Computed values

Mg on Hf's site next to interstitial H in monoclinic HfO2 in P21/c (net spin 1 μB at charge 0 and 0 μB at charge -1) was studied in DD-r²SCAN (remark: one charge is never the lowest (negative U); such values missed their lab check), where its ħω_eff, charge state q = 0, along the 0/-1 configuration coordinate equals 28 meV, its reorganization energy in charge state -1, from the optimized geometry of charge state 0 equals 1.66 eV, its Huang–Rhys factor S for relaxation in charge state -1 from the geometry of charge state 0 equals 48, its ħω_eff, charge state q = -1, along the 0/-1 configuration coordinate equals 31 meV and its spectral width of the emission at T = 0 K (e⁻ capture, initial q = 0) equals 0.60 eV.